DFT results

crystal, space group, functional, result
Fe2O4Yb, R-3m, r2SCAN+D3, Yb spin magnetic moment m_s 0.74 μB; Fe spin magnetic moment m_s 3.55 μB; O spin magnetic moment m_s 0.14 μB
CdS4Yb2 thiospinel, -, RPBE, Yb spin magnetic moment m_s 0.49 μB